{"compound": "otherwise hydrogen-terminated Si(110) surface", "system": "reaction Al(CH3)3(g) → Al(CH3)2* + CH3* (dissociative adsorption) at two bonded surface atoms (bare Si and bare Si), cell cross-section 1.25 nm² parallel to the surface", "method": "r²SCAN+rVV10", "remark": "the saddle may be that of another motion", "TS distance between the Al and Si atoms that become bonded [Å]": 2.67, "TS distance between the C and Si atoms that become bonded [Å]": 2.97, "transition-state interatomic distance of the Al–C bond broken in the reaction [Å]": 2.02, "lower bound on ν‡ (imaginary mode, absolute value) [cm-1]": 55}